Simulation summary

Calculations on Ba2CdO3 (I4/mmm) with vdW-DF-C09 yield a G_VRH of 34.79 GPa, a Hill Young's modulus EH of 90.56 GPa, a single-crystal elastic constant C11 of 123.9 GPa, a single-crystal elastic constant C12 of 60.55 GPa and a single-crystal elastic constant C13 of 44.98 GPa.
With r²SCAN+D3(BJ), we obtain for monoclinic ReMoVSe5Te (Cm) a volume of 21.1 Å3/atom.